AgZn$_5$ [F-43m]; HSE12s; calculated electronic band gap 0.0 eV
ordered Cd$_{0.6}$Hg$_{0.4}$Se$_{0.6}$Te$_{0.4}$ [R3m], under 4 GPa; PBEsol; mean density of states in a window of roughly ±0.2 eV centred on E$_F$ 0.368 states/eV per atom